Crystal, Space group, System, Method, Remark, Result
LaIrSi, P213, r2SCAN structure, PBEsol + Boltzmann transport with a constant mean free path, the same calculation in r2SCAN missed its lab check, apparent charge-carrier density from the modulus of the mean Hall constant at 295 K 0.740 ×10²² cm⁻³; Hall-effect mobility at 295 K per nm of carrier mean free path 2.50 cm² V⁻¹ s⁻¹
SiMe3(NEt2) adsorbed on bare Cu(111), -, "coverage 1.14 per nm², intact", r²SCAN+rVV10, this method missed its lab check, "energy of adsorption, negative when adsorption is favorable -0.90 eV"
methyl-functionalized amorphous SiO2 (model of SiOCH) with 2.8 Si-CH3/nm² and 1.4 OH/nm², -, "reaction Mo(C6H6)2 → Mo(C6H6)* + C6H6, surface cell area 1.45 nm²", HSE06-D3(BJ)//r²SCAN+rVV10, "r2SCAN+rVV10 missed its lab check on barriers; a lower path may exist; from a constrained structure, not a true saddle; one patch of a glass that a learned potential made; the slab may have a lower form", surface reaction barrier starting from the adsorbed state 1.51 eV
orthorhombic Lu3Cu4Ge4, Immm, "relaxed using the r2SCAN functional, a the shortest axis and c the longest", HSE06 + Boltzmann transport with a constant mean free path, the same calculation in r2SCAN missed its lab check; so anisotropic that a polycrystal's value can lie far from the mean, apparent charge-carrier density from the modulus of the mean Hall constant at 295 K 0.791 ×10²² cm⁻³; Hall-effect mobility at 295 K per nm of carrier mean free path 2.62 cm² V⁻¹ s⁻¹